Calculated properties

transition-state theory on optB88-vdW//r²SCAN+rVV10 run on bare Ru(0001) surface, reaction HfCp(NMe2)3 → C11H22HfN3* + H* (by C-H scission; HfCp(NMe2)3 = (cyclopentadienyl)tris(dimethylamido)hafnium) at a full inhibitor layer of pivalic acid (bound by tBuCOOH → C5H9O2* + ½ H2; 3.8 per nm²), 1.57 nm² supercell, gas pressure 10 Pa (remark: not checked against measurements; with estimated vibrations) finished: Arrhenius activation energy referenced to the adsorbed state at 250 °C = 1.96 eV, log10(k/s⁻¹) from the adsorbed state at 250 °C = -10.5, decadic logarithm of the reaction probability per incident molecule at 250 °C = -22.7
DFT (r2SCAN) run on RuAl (space group Pm-3m), Ni on Ru's site at the antiphase boundary on (112), with a shift of 1/2[11-1], after sliding sideways from the ideal structure finished: QTAIM charge of Ni in the site adjacent to the fault plane = -0.84 e, nearest-neighbour distance of Ni at the site closest to the fault plane = 2.497 Å, Bader charge of Ni far from the fault = -1.06 e, shortest bond length of Ni in the bulk-like region away from the fault = 2.586 Å, relaxation volume far from the fault = -2.6 Å^3
r²SCAN+rVV10 run on Si(100)-(2×1) with two H per dimer, one on each dimer atom, reaction Si-H* + HfI4 → Si-HfI3* + HI, in-plane cell area 1.18 nm² (remark: this method missed its lab check on barriers) finished: surface reaction barrier starting from the adsorbed state = 1.72 eV, transition-state level, with the zero of energy at the separated reactants = 1.26 eV
r²SCAN+rVV10 run on single Ti atom on freestanding GaS monolayer with one S vacancy in the top S layer, at the global minimum of the potential energy surface (remark: a lower state that displaces an atom of the sheet isn't counted) finished: Δz from the sheet mid-plane (positive upward) = 0.06 Å, Ti Bader charge = 1.17 e, atomic moment of titanium by Hirshfeld analysis = 0.00 μ_B, total magnetic moment = 0 μ_B, shortest Ti–Ga interatomic distance = 2.47 Å, shortest Ti–S interatomic distance = 2.61 Å
r²SCAN+rVV10 run on substrate-free film with 12 layers of cations cut parallel to (010) from a theta-phase Al2O3 crystal (C2/m), Miller indices referred to a 11.8 × 2.9 × 5.6 Å cell, clean surface (remark: not checked against measurements) finished: cation Bader charge averaged over cation layer 7 (layer 1 at the face with the higher vacuum level) = 2.50 e, cation Bader charge averaged over cation layer 8 (layer 1 at the face with the higher vacuum level) = 2.50 e, cation Bader charge averaged over cation layer 9 (layer 1 at the face with the higher vacuum level) = 2.50 e, cation Bader charge averaged over cation layer 10 (layer 1 at the face with the higher vacuum level) = 2.50 e, cation Bader charge averaged over cation layer 11 (layer 1 at the face with the higher vacuum level) = 2.49 e, cation Bader charge averaged over cation layer 12 (layer 1 at the face with the higher vacuum level) = 2.48 e
transition-state theory on HSE06-D3(BJ)//r²SCAN+rVV10 run on amorphous HfO2 with 6.7 OH/nm², reaction Hf(NMe2)4 → HfC8H24N4(H)* (in which the surface's O-H bond parts, with what it took from the surface in brackets; Hf(NMe2)4 = tetrakis(dimethylamido)hafnium) at a full inhibitor layer of ethanethiol (bound by EtSH + OH* → C2H5S* + H2O; 3.3 per nm²), less one molecule per cell,, 1.19 nm² supercell, gas pressure 10 Pa (remark: not checked against measurements; one patch of a glass that a learned potential made; the product can fall back, so it assumes a further step that takes 1 s; with estimated vibrations) finished: log10 of the net rate per site in s⁻¹ at 150 °C, for this reaction in the absence of competing ones = 2.0, log10 of the net rate per site in s⁻¹ at 250 °C, for this reaction in the absence of competing ones = -2.4, log10 of the net rate per site in s⁻¹ at 350 °C, for this reaction in the absence of competing ones = -5.3
transition-state theory on ωB97M-V//PBE0-D3(BJ) run on gas-phase reaction Ta(tBu)F4 → TaHF4 + Me2C=CH2 (remark: not checked against measurements) finished: log10 k_uni (s⁻¹) in the high-pressure limit at 200 °C = -2.4, log10 k_uni (s⁻¹) in the high-pressure limit at 300 °C = 0.2, log10 k_uni (s⁻¹) in the high-pressure limit at 400 °C = 2.0
r²SCAN+rVV10 run on one Ru atom on free-standing monolayer 1H-WS2 with two neighbouring S vacancies in the upper face, where it lands from above (remark: this method missed its lab check) finished: Δz from the sheet mid-plane (positive upward) = 1.92 Å